Calculated properties

W₄NdNa₅O₁₆ (#88) by r2SCAN → conduction-band effective mass parallel to the ab plane 6.6 m0, effective electron mass in the c direction 13 m0
CoNaRbBr₄ (#11) by r2SCAN+U+rVV10 → average Bader volume of Rb 28.9 Å^3, average Bader volume of Na 10.4 Å^3, average Bader volume of Co 13.5 Å^3, average Bader volume of Br 40.9 Å^3
CuBaSbTe₃ (#11) by r2SCAN + spin-orbit coupling → spin splitting ΔEVB 0.00 meV, spin-splitting parameter α of the valence band 0.00 eV Å, spin splitting of the conduction band 0.00 meV, spin-splitting coefficient αCB 0.00 eV Å
VAgAsO₆ (#15) by r2SCAN → per-atom electron population of the occupied Ag(4d) states 9.4, occupied Ag 4d band centre relative to the VBM -2.78 eV, per-atom electron population of the occupied V(3d) states 2.8, occupied V 3d band centre relative to the VBM -3.97 eV, per-atom electron population of the occupied As(4s) states 0.6, occupied As 4s band centre relative to the VBM -9.70 eV
PdPt9In2 (P4/mmm) by r2SCAN → absorption cross section per particle volume (C_abs/V) for a small sphere immersed in water, 400 to 700 nm 15 μm²/μm³, absorption cross section per particle volume (C_abs/V) for a small sphere immersed in water, 700 to 1350 nm 3.5 μm²/μm³
Ir₂CeSi₂ (#129) by r2SCAN → per-atom electron population of the occupied Si(3p) states 2.7, centroid of the occupied Si 3p PDOS (EF = 0) -4.09 eV
Pd₅Sc₆Sb (#65) by r2SCAN → Drude plasma energy ħΩ_p 3.45 eV, rms Fermi velocity ⟨v_F²⟩^(1/2) 4.43 ×10⁵ m/s, ρ0 × λ 19.7 ×10⁻¹⁶ Ω m², plasma frequency along the direction where it is lowest 2.90 eV, ħω_p (max) 4.21 eV, ρ × λ (best axis) 14.0 ×10⁻¹⁶ Ω m²
GaCo₂La₂ (#71) by r2SCAN → Fermi-level DOS projected onto La 5d orbitals (per eV per La atom) 0.58, Fermi-level DOS projected onto La 4f orbitals (per eV per La atom) 0.084, Fermi-level DOS projected onto Co 3d orbitals (per eV per Co atom) 0.73, Fermi-level DOS projected onto Ga 4s orbitals (per eV per Ga atom) 0.028, Fermi-level DOS projected onto Ga 4p orbitals (per eV per Ga atom) 0.43
TlZnAlF6 (Imma) by HSE06 → theoretical Eg 6.70 eV
Zn₉Ni₂Sr₃ (#71) by r2SCAN → Re εr at 633 nm wavelength -7.2, imaginary part of the dielectric function at 633 nm 14
VNb₃Mn₂O₁₂ (#7) by r2SCAN+U → valence band effective density of states Nv at 300 K 7.5e+20 per cm³, energy separation to the next valence band of the same spin 0.10 eV, energy distance to the opposite-spin VBM 0.01 eV
K₃Na₄Si₃BF₂₂ (#44) by r2SCAN → per-atom electron population of the occupied K(3p) states 6.0, occupied K 3p band centre relative to the VBM -9.21 eV, per-atom electron population of the occupied Si(3p) states 0.6, occupied Si 3p band centre relative to the VBM -3.99 eV, per-atom electron population of the occupied B(2p) states 0.8, occupied B 2p band centre relative to the VBM -4.72 eV
CuPt₅La₆ (#2) by r2SCAN → E_f -0.99 eV per atom
C₁₀H₈ClMnN₃O₂ (#2) by r2SCAN+rVV10 → average electron effective mass 3.80 m0
UCe₂Na₂S₆ (#12) by r2SCAN+rVV10 → per-atom electron population of the occupied S(3p) states 4.7, occupied S 3p band centre relative to the VBM -3.26 eV
K2PmDyS4 (P2/m) by r2SCAN+rVV10 → average electron effective mass 0.59 m0